crystal  symmetry  system  method  remark  result
VMoS4  #38  -  r²SCAN+D3(BJ)  without LO-TO splitting  maximum zone-center phonon frequency (no LO-TO splitting) 422 cm^-1
Cd2Mg3ZnTe6  #1  -  DFT (PBEsol)  -  polycrystalline longitudinal sound velocity 3.484 km/s; polycrystalline transverse sound velocity 1.697 km/s; Debye temperature from elastic wave velocities 177.6 K
InP3Sb4  #8  in the unit cell of InB3Sb4  PET-OMat-S (machine-learned potential)  without LO-TO splitting  maximum zone-center phonon frequency (no LO-TO splitting) 426 cm^-1
InAl2N3  P-3m1  at 1.5 GPa  WC  -  calculated lowest direct band-gap energy E_dir 2.902 eV